rutile VO2 (space group P42/mnm) | r²SCAN+rVV10, for the best-conducting or the mean polarisation | lowest plasmon resonance energy (max-conductivity or avg. polarization): 1.77 eV
Nb2CN (space group P4/mmm) | r²SCAN, for the best-conducting or the mean polarisation (remark: above a zero of ε1 at 3.06 eV that is too damped to count) | lowest plasmon resonance energy (max-conductivity or avg. polarization): 17.62 eV
half-Heusler MgAuSn | r²SCAN, for the best-conducting or the mean polarisation | lowest plasmon resonance energy (max-conductivity or avg. polarization): 2.13 eV
SrPd2Si2 (space group P4/nmm), wavelength: 633, thickness: 10 | PBEsol, for the best-conducting or the mean polarisation (remark: above a zero of ε1 at 3.61 eV that is too damped to count) | lowest plasmon resonance energy (max-conductivity or avg. polarization): 14.70 eV
PdAl2 (space group Fm-3m), wavelength: 633, thickness: 10 | PBE, for the best-conducting or the mean polarisation | lowest plasmon resonance energy (max-conductivity or avg. polarization): 2.56 eV
Li7TlSe2 (space group I4/mmm), wavelength: 633, thickness: 10 | PBE, for the best-conducting or the mean polarisation | lowest plasmon resonance energy (max-conductivity or avg. polarization): 1.49 eV
HgNb3S6 (space group P-6m2), wavelength: 555, thickness: 200 | PBEsol, for the best-conducting or the mean polarisation (remark: above a zero of ε1 at 1.28 eV that is too damped to count) | lowest plasmon resonance energy (max-conductivity or avg. polarization): 19.94 eV
KIrB (space group P4/nmm), wavelength: 633, thickness: 10 | PBEsol, for the best-conducting or the mean polarisation (remark: above a zero of ε1 at 1.22 eV that is too damped to count) | lowest plasmon resonance energy (max-conductivity or avg. polarization): 8.00 eV
AgIr2S4 (space group P2/m) | r²SCAN, for the best-conducting or the mean polarisation | lowest plasmon resonance energy (max-conductivity or avg. polarization): 1.08 eV
Rb3Pd2H5 (space group Immm) | r²SCAN+rVV10, for the best-conducting or the mean polarisation | lowest plasmon resonance energy (max-conductivity or avg. polarization): 3.55 eV
Mg2In (space group I41/amd), wavelength: 300, thickness: 10 | PBEsol, for the best-conducting or the mean polarisation | lowest plasmon resonance energy (max-conductivity or avg. polarization): 11.17 eV
ZnPdCl5 (space group I-4), wavelength: 633, thickness: 10 | PBE, for the best-conducting or the mean polarisation | lowest plasmon resonance energy (max-conductivity or avg. polarization): 2.54 eV
Hg4TaCl6 (space group Ama2) | r²SCAN+rVV10, for the best-conducting or the mean polarisation | lowest plasmon resonance energy (max-conductivity or avg. polarization): 2.18 eV
ScRh6P4 (space group P-6) | r²SCAN, for the best-conducting or the mean polarisation | lowest plasmon resonance energy (max-conductivity or avg. polarization): 22.67 eV
SrTl4 (space group I4/m) | r²SCAN, for the best-conducting or the mean polarisation | lowest plasmon resonance energy (max-conductivity or avg. polarization): 10.03 eV
CrB-type strontium monosilicide | r²SCAN, for the best-conducting or the mean polarisation | lowest plasmon resonance energy (max-conductivity or avg. polarization): 12.18 eV
Sc3NiC4 (space group Immm), wavelength: 550, thickness: 10 | r²SCAN, for the best-conducting or the mean polarisation | lowest plasmon resonance energy (max-conductivity or avg. polarization): 13.13 eV
Ca3Pd (space group Cmcm), wavelength: 633, thickness: 10 | PBEsol, for the best-conducting or the mean polarisation | lowest plasmon resonance energy (max-conductivity or avg. polarization): 9.19 eV
LiHg3 (space group P6_3/mmc) | r²SCAN, for the best-conducting or the mean polarisation | lowest plasmon resonance energy (max-conductivity or avg. polarization): 7.88 eV
BaAcTe2 (space group P4/mmm) | r²SCAN+rVV10, for the best-conducting or the mean polarisation | lowest plasmon resonance energy (max-conductivity or avg. polarization): 1.58 eV
TaHg2In3Se2 (space group P-6m2) | r²SCAN+rVV10, for the best-conducting or the mean polarisation (remark: above a zero of ε1 at 4.40 eV that is too damped to count) | lowest plasmon resonance energy (max-conductivity or avg. polarization): 13.51 eV
Y2Pt (space group Pnma), wavelength: 633, thickness: 10 | r²SCAN, for the best-conducting or the mean polarisation | lowest plasmon resonance energy (max-conductivity or avg. polarization): 13.46 eV
Sc3ReC4 (space group Immm), wavelength: 633, thickness: 10 | PBE, for the best-conducting or the mean polarisation | lowest plasmon resonance energy (max-conductivity or avg. polarization): 21.46 eV
LuMgPd2 (space group P4/mmm) | r²SCAN, for the best-conducting or the mean polarisation | lowest plasmon resonance energy (max-conductivity or avg. polarization): 9.85 eV
YPtIn2 (space group Cmcm) | r²SCAN, for the best-conducting or the mean polarisation | lowest plasmon resonance energy (max-conductivity or avg. polarization): 12.64 eV
SrPo6Te2 (space group P4/nmm), wavelength: 350, thickness: 10 | PBEsol, for the best-conducting or the mean polarisation (remark: above a zero of ε1 at 4.51 eV that is too damped to count) | lowest plasmon resonance energy (max-conductivity or avg. polarization): 13.60 eV
AcGeTe6 (space group Cm), wavelength: 633, thickness: 10 | r²SCAN+D4, for the best-conducting or the mean polarisation | lowest plasmon resonance energy (max-conductivity or avg. polarization): 16.16 eV
low-temperature LaIr2Si2, wavelength: 633, thickness: 10 | PBEsol, for the best-conducting or the mean polarisation | lowest plasmon resonance energy (max-conductivity or avg. polarization): 15.54 eV
Mg2CdIn (space group I4/mmm) | r²SCAN, for the best-conducting or the mean polarisation | lowest plasmon resonance energy (max-conductivity or avg. polarization): 10.73 eV
LiInI (space group P-1), wavelength: 633, thickness: 10 | r²SCAN+rVV10, for the best-conducting or the mean polarisation | lowest plasmon resonance energy (max-conductivity or avg. polarization): 3.72 eV
Ca2Pt (space group Pnma) | r²SCAN, for the best-conducting or the mean polarisation | lowest plasmon resonance energy (max-conductivity or avg. polarization): 10.10 eV
Cs6CdC48 (space group Cmmm), wavelength: 633, thickness: 10 | PBEsol, for the best-conducting or the mean polarisation | lowest plasmon resonance energy (max-conductivity or avg. polarization): 2.19 eV